DFT results

formula	symmetry	system	method	remark	mean electron mass [m_e]
zircon-type LuVO4	I41/amd	-	DFT-r2SCAN	-	1.17
BaCu2S2	#139	-	DFT-r2SCAN	-	0.29
zinc blende BeSe	#216	-0.75% biaxial strain in the (001) plane	AM05	-	0.34
cubic Li3Bi	-	-	DFT-PBEsol	-	0.35
cubic perovskite CsHgF3	#221	at 2.5 GPa	mBJ	-	0.46
dolomite CaMgC2O6	R-3	-2% biaxial strain in the (0001) plane	DFT-PBE	doubtful	1.98
CdMgTe2	R3m	-	DFT-PBEsol	-	0.11
zinc blende BAs	-	+3% uniaxial strain along [111]	GFN1-xTB (tight binding)	-	0.36